Calculated properties

At the CCSD(T) with measured sublimation enthalpies level, the reaction Ru(acac)2(CO)2(g) → Ru(s) + Hacac(g) + 3 CH2CO(g) + CO(g) (Hacac: acetylacetone (enol), acac: acetylacetonate) shows an enthalpy of reaction at 298 K of 4.76 eV.
At the ωB97M(2) with measured sublimation enthalpies and rev-vdW-DF2's formation energy of the solid level, the net ALD reaction WBr₅(g) + 9/4 Si₂H₆(g) → WSi₂(s) + 27/4 H₂(g) + 5/2 SiBr₂(g) (remark: the same calculation in ωB97M-V missed its lab check) shows an enthalpy of reaction at 298 K of -1.24 eV.
According to ωB97M(2) with measured sublimation enthalpies, the reaction Ir(EtCp)(cod)(g) + 81/4 O2(g) → Ir(s) + 15 CO2(g) + 21/2 H2O(g) (cod: 1,5-cyclooctadiene) (remark: the same calculation in ωB97M-V missed its lab check) has an enthalpy of reaction at 298 K of -86.63 eV.
According to CCSD(T) with measured sublimation enthalpies, the reaction 2 MoO2Cl2(g) + SiH(CH3)3(g) → Mo(s) + MoOCl2(g) + SiCl2(g) + 3 CO(g) + 5 H2(g) has an enthalpy of reaction at 298 K of 6.31 eV.